1. Be1 Se2 Zn1 (space group P-4m2, #115): PBEsol+D3 relative total energy (Pmn21 phase taken as zero) 7.42 meV/atom